Simulation summary

formula; system; functional; remark; d_TS(Ru-O), breaking bond [Å]; modulus of the imaginary harmonic frequency of the transition structure on a rigid slab [cm^-1]; q_ads(TS), net Bader charge [e]; ZPE correction to the forward barrier [eV]
reaction Ru(CH3C(O)CHC(CH2)O)(acac)* → Ru(acac)* + CH3C(O)CHC(CH2)O* on Al/Ru-terminated RuAl(110); acac: acetylacetonate; rev-vdW-DF2; DFT didn't follow the whole path; 2.11; 46; -2.04; -0.09